First-principles data

Within optB88-vdW, InGaSeTe (P3m1) ((0001) plane strained biaxially by -1.5%) is found to have a strain energy of 3.184 meV/atom and a half-trace of the in-plane stress tensor (compression negative) of -1.149 GPa.

Pd2In3 (P-3m1) (-2.4% (0001) biaxial strain, out-of-plane dimension fixed) was studied in r²SCAN (remark: doubtful: the k-mesh, or the interpolation on it, may be too coarse), where its strain energy equals 18.08 meV/atom and its half-trace of the in-plane stress tensor (compression negative) equals -6.593 GPa.

AgCr4NiS8 (F-43m) was studied in PET-OMat-S (machine-learned potential), where its bulk modulus equals 73 GPa.

Within SCAN, CdBe5S4Te2 (P3m1) is found to have a computed band gap of 1.56 eV.

CsNaZn2Sb2 (P-3m1) was studied in r²SCAN, where its density equals 4.753 g cm⁻³, its mean NN distance equals 2.960 Å, its unit cell dimension a equals 4.521 Å, its c equals 10.46 Å and its Zn-site bond length averaged over the 7 nearest neighbours equals 3.131 Å.

Within GGA-PBEsol, CaMn2P2 (P-3m1) ([0001] axis strained uniaxially by +1.5%) is found to have a volume per atom of 16.2 Å3/atom.

Within r²SCAN, B2Al3N3P2 (R3m) (remark: without LO-TO splitting) is found to have a top zone-centre optical mode of 935 cm-1.

HfSn2PtS8 (C2/m) ((100) plane strained biaxially by -1.5%) was studied in BEEF-vdW, where its volume per atom equals 23.1 Å3/atom.